## FeSbAs in P2_1/c
r²SCAN results
3d-projected local density of states at the Fermi level per eV per iron atom: 0.31
5s-projected local density of states at the Fermi level per eV per antimony atom: 0.005
5p-projected local density of states at the Fermi level per eV per antimony atom: 0.074
4s-projected local density of states at the Fermi level per eV per arsenic atom: 0.006
4p-projected local density of states at the Fermi level per eV per arsenic atom: 0.057

## V2Si2O7 in Fd-3m
r2SCAN+U results
bulk-to-shear modulus ratio: 1.61
speed of sound (longitudinal): 10.5 km/s
vt: 6.09 km/s
average sound velocity: 6.76 km/s
Debye temperature (ΘD): 981 K
minimum lattice thermal conductivity κ_min: 3.0 W m⁻¹ K⁻¹